First-principles data

Task: estimate the GGA-PBEsol result for In substituting for Cu at the (211) twin boundary in θ-CuAl2 (one solute atom per 0.74 nm²) (remark: not checked against measurements; a lower, rearranged form isn't counted).
Answer: ΔW_sep per solute atom (Rice-Wang), solute at the most stable site of either fracture surface, negative for embrittlement -1.64 eV

Q: What does r²SCAN give for tin (I4_1/amd) (white-tin structure type, loaded in tension along [100], other stresses relaxed) (remark: past the peak, where the crystal may have given way)?
A: The separation of the neighboring tin atoms pulled apart most under tensile loading to 5% strain is 3.222 Å.

Task: estimate the HSE06 on r²SCAN geometries result for an O atom (bonded to 2 Ga and 2 Zn; 2.31 Å from the defect) at an O vacancy (charge +2; the missing O was bonded to 2 In, 1 Ga and 1 Zn; nearest metals In at 2.3 Å, In at 2.3 Å, Ga at 2.3 Å, Zn at 2.4 Å and Ga at 3.6 Å) in amorphous oxide with a metal composition of In:Ga:Zn = 3:2:1 (remark: such values missed their lab check; a learned potential made the glass; includes a lasting rearrangement of the glass).
Answer: NQCC C_Q for ¹⁷O -2.01 MHz

Task: estimate the r²SCAN result for V_Al near the interface of coherently strained Al0.5Ga0.5N on GaN(0001) (GaN (000-1) N-face against Al0.5Ga0.5N, interface 2, 6.0 Å into Al0.5Ga0.5N, site bonded to 4 N) (remark: one site in one model; the defect moves or rebonds away from this site; not converged with the cell's size; the same calculation in HSE06 missed its lab check).
Answer: U_eff (q = +3) 0.94 eV